First-principles data

[r²SCAN+U] Cr8PaTiSn7As7O48 (space group C2): G-modulus = 113 GPa, modulus of elasticity in tension = 290 GPa
[DFT (r2SCAN)] YBe2AlB12 (space group C2/c): volume = 8 Å3/atom
[DFT-PBEsol] Na2Ti5O11 (space group C2/m): ρ = 3.78 g/cm3, signed distance to the hull of all other phases (positive above) = 20 meV atom⁻¹
[r²SCAN+rVV10] Hg5TeS4 (space group I-4): volume = 27 Å3/atom
[DFT (r2SCAN)] AgAl2O4 (space group P21/m): volume = 11 Å3/atom
[hybrid DFT (HSE06)] B3Se2S (space group C2/m): theoretical smallest direct band-gap energy E_g,dir = 4.22 eV, theoretical SOC-corrected band gap = 3.44 eV, ρ = 3.47 g/cm3, signed distance to the hull of all other phases (positive above) = 20 meV atom⁻¹
[r²SCAN, for its lowest face] Th3N4 (space group R-3m): E_surf = 0.99 J m⁻², E_vac − E_VBM for this surface = 3.50 eV
[DFT (r2SCAN)] FePd3Tl (space group Cmmm): ρ = 11.94 g/cm3, signed distance to the hull of all other phases (positive above) = 23 meV atom⁻¹, cohesive energy per atom = 3.99 eV/atom, DOS at the Fermi level = 0.35 per eV per atom
[r²SCAN+D4] CuGa2O3(OH) (space group P21/m): incompressibility = 147 GPa
[DFT (r2SCAN)] rosiaite-type strontium metaantimonate: ρ = 5.42 g/cm3, signed distance to the hull of all other phases (positive above) = -104 meV atom⁻¹, cohesive energy per atom = 4.74 eV/atom
[DFT (r2SCAN)] CaBeO2 (space group P3121): G-modulus = 86 GPa, modulus of elasticity in tension = 216 GPa
[DFT-PBEsol] Mg2CdF6 (space group P-31m): incompressibility = 86 GPa